TlCrCl3 (space group No. 9) by r2SCAN+U+rVV10 -> largest altermagnetic band splitting 0.21 eV, average altermagnetic (AM) splitting of opposite-spin bands 0.066 eV, stabilization energy of the best altermagnetic state over the best non-altermagnetic state 17.4 meV per magnetic atom
MnI2 (manganese diiodide) (space group No. 58) by r2SCAN+U+rVV10 -> largest altermagnetic band splitting 0.39 eV, stabilization energy of the best altermagnetic state over the best non-altermagnetic state 8.7 meV per magnetic atom
RbRu2O4F3 (space group No. 5) by r2SCAN+rVV10 -> largest altermagnetic band splitting 0.36 eV, average altermagnetic (AM) splitting of opposite-spin bands 0.112 eV, stabilization energy of the best altermagnetic state over the best non-altermagnetic state -0.1 meV per magnetic atom
Fe2O(PO4) (space group No. 15) by r2SCAN+U -> largest altermagnetic band splitting 0.55 eV, average altermagnetic (AM) splitting of opposite-spin bands 0.192 eV, stabilization energy of the best altermagnetic state over the best non-altermagnetic state 25.7 meV per magnetic atom